Computed values

compound	space group	functional	result
CrFr₂H₄F₁₀	P2₁/c, no. 14	r2SCAN+U	magnetisation 0.090 T
Gd₂FrF₇	Cmmm, no. 65	r²SCAN	net moment 0.00 μB/atom